Computed values

compound  case  theory  remark  result
amorphous HfO2 with 6.7 OH per nm²  reaction [C8H17S]* + HfCp(NMe2)3 → NMe2* + [C8H17S]Hf(C5H5)(NMe2)2 (HfCp(NMe2)3 = (cyclopentadienyl)tris(dimethylamido)hafnium) at a full inhibitor layer of 1-octanethiol (bound by OctSH + OH* → C8H17S* + H2O; 4.2 per nm²), 1.19 nm² cell, gas at 10 Pa  transition-state theory on HSE06-D3(BJ)//r2SCAN+rVV10  not checked against measurements; from a constrained structure, not a true saddle; one patch of a glass that a learned potential made; with estimated vibrations  Arrhenius activation energy for reaction from the adsorbed state (250 °C) 4.24 eV; log10[k(250 °C)/s⁻¹] for the adsorbed precursor state reacting -32.7; log10 of the fraction of impinging molecules that react at 250 °C -46.5
amorphous SiO<sub>2</sub> film surface with an areal OH density of 4.1/nm²  reaction [C2H3O2]* + Mo(MeCp)(CO)2(NO) → [C2H3O2]Mo(MeCp)(CO)(NO)* + CO (Mo(MeCp)(CO)2(NO) = dicarbonyl(methylcyclopentadienyl)(nitrosyl)molybdenum) at a full inhibitor layer of acetic acid (bound by AcOH + OH* → C2H3O2* + H2O; 3.4 per nm²), less one molecule per cell,, supercell area 1.45 nm², p<sub>gas</sub> = 10 Pa  transition-state theory on r2SCAN+rVV10  not checked against measurements; from a constrained structure, not a true saddle; one patch of a glass that a learned potential made; the slab has a lower form; with estimated vibrations  Arrhenius activation energy for reaction from the adsorbed state (250 °C) 1.62 eV; log10 of the first-order pre-exponential factor for reaction of the adsorbed species in s⁻¹ at 250 °C 12.5; log10[k(250 °C)/s⁻¹] for the adsorbed precursor state reacting -3.1; log10 of the reverse rate constant in s⁻¹ at 250 °C 12.7; log10 of the fraction of impinging molecules that react at 250 °C -14.6
bare TiN(100)  reaction C4H7O2* → C4H7O* + O* at a full inhibitor layer of butanoic acid (bound by nPrCOOH → C4H7O2* + ½ H2; 5.6 per nm²), 1.78 nm² cell  RPBE//r2SCAN+rVV10  r2SCAN+rVV10 missed its lab check on layers' densities and losses  activation energy barrier 2.54 eV